Calculated properties

crystal; case; theory; remark; O 1s BE (vs. E_vac of the adsorbate-free surface, one-point calibration to experiment) [eV]; O 1s binding energy shift relative to the substrate peak [eV]; ΔBE_initial(O 1s) vs. substrate peak [eV]; relaxation contribution to the O 1s chemical shift with respect to the substrate peak [eV]
α-quartz SiO2(10-10) with 7.6 vicinal OH/nm²; "surface O atom (bonded to Si, and to In of the adsorbate; accepting an H bond from O; 0.3 Å below the adsorbate-free surface's top heavy atom) beside the adsorbed product of the step O-H* + InMe3 → O-InMe2* + CH4, coverage 0.76 per nm²"; r2SCAN ΔSCF on r2SCAN+rVV10 geometries; "its lab check passed, but had no case like this; the product may have lower forms"; 536.46; -1.66; -1.11; -0.55